DFT (r2SCAN) gives a B–H defect pair (B_Ga–H_i) in ZB gallium monoarsenide (charge +1, Cs symmetry, atom: the defect's H, with 1 As and 1 Ga as neighbours) (remark: the structure may be metastable in r2SCAN) an Einstein frequency along the stiffest axis (all other atoms fixed) of 2004 cm-1, an Einstein-oscillator wavenumber ν̃_E for one atom vibrating along its second-stiffest axis in an otherwise rigid lattice of 566 cm-1 and an Einstein wavenumber along the softest principal axis (all other atoms fixed) of 400 cm-1.

rev-vdW-DF2 predicts that *CH3CCHC(CH3)O → *CH3C(O)CHCCH2 + *H on the Al/Ru-terminated RuAl(110) facet (remark: not checked against measurements) has a reaction energy with each species adsorbed separately of -0.31 eV.